Simulation summary

Crystal & Case & Theory & d(Ru–Cl) of the breaking bond [angstrom] & Mayer bond order (MBO) of the Ru–Cl bond being broken & d(Si–I) of the breaking bond [angstrom] & Mayer bond order (MBO) of the Si–I bond being broken & Length of the developing ruthenium–iodine bond [angstrom] & MBO(Ru···I) for the bond being formed \\
\hline
RuCl4 + SiH2I2 → RuCl3I + SiH2ClI TS (ligand exchange, gas phase) & on the singlet potential energy surface & ωB97X-D3(BJ) & 2.23 & 0.79 & 2.71 & 0.69 & 2.67 & 0.71 \\